Computed values

crystal, system, method, remark, "solution energy at the most stable site (per atom, from F2 gas) [eV]"
additional F atom in a-W64B20N16, "energetically most favourable site in one cell, with tungsten neighbours 2.10, 2.38 and 2.39 Å away, ZPVE omitted", PBEsol on rescaled r²SCAN geometries, "not checked against measurements; a cell of the glass isn't fully settled; a most stable site has a host atom moved to another place, and a lower one may have been missed; a learned potential made the glass", -1.89
additional F atom in a-Ti42C17N41, "energetically most favourable site in one cell, with titanium neighbours 2.01, 2.07 and 2.26 Å away, ZPVE omitted", r²SCAN, "not checked against measurements; the glass itself settled at a site, which makes this unsure; a most stable site has a host atom moved to another place, and a lower one may have been missed; a learned potential made the glass", -4.68